Task: estimate the transition-state theory on rev-vdW-DF2//r2SCAN+rVV10 (no better than guessing on published processes) result for the initial uptake of HfCl4 after the inhibitor isopropanol (100 Pa; a layer with a one-molecule gap in each cell wherever it stays) on bare W(110) versus amorphous SiO2 with 4.1 OH per nm² (precursor at 10 Pa) (remark: this method missed its lab check on sticking probabilities; first steps on ideal surfaces, not a film's selectivity; one patch of a glass that a learned potential made; the slab has a lower form; this approach missed its lab check on selectivity; uptake on SiO2 is rough; uptake on W(110) is rough).
Answer: base-10 logarithm of the uptake rate on W(110) relative to SiO$_{2}$ at 150 °C 0.1, base-10 logarithm of the uptake rate on W(110) relative to SiO$_{2}$ at 250 °C 0.4 and base-10 logarithm of the uptake rate on W(110) relative to SiO$_{2}$ at 350 °C 0.5